DFT results

r2SCAN gives a (001) slab of Ga2CuPd6 [#136] a specific surface energy of 1.5 J/m².